orthorhombic Ca$_3$SnH$_2$ in Cmcm, orthorhombic / HSE06 + spin-orbit coupling / undoped Seebeck coefficient with scattering by density of states (300 K) -615 μV/K / undoped Seebeck coefficient with scattering by density of states (600 K) -404 μV/K / undoped Seebeck coefficient with scattering by density of states (900 K) -312 μV/K